First-principles data

indium selenide (In2Se) (space group P-3m1), biaxially strained by -0.5% in the (11-20) plane / TM / density of states within about 0.2 eV of the Fermi level 0.327 states/eV per atom / mean Fermi velocity 9.557 10⁵ m/s
La-Zn compound LaZn (space group Imma) / LAK / density of states within about 0.2 eV of the Fermi level 0.812 states/eV per atom / mean Fermi velocity 3.990 10⁵ m/s
hexagonal VSi2 / DFT-LDA / density of states within about 0.2 eV of the Fermi level 0.585 states/eV per atom
Zr2Hf2CN (space group Cmmm) / r2SCAN meta-GGA / density of states within about 0.2 eV of the Fermi level 0.473 states/eV per atom / Drude plasma energy (mean over directions) 4.047 eV / resistivity times mean free path, ρλ (mean over directions) 14.39 10⁻¹⁶ Ω m²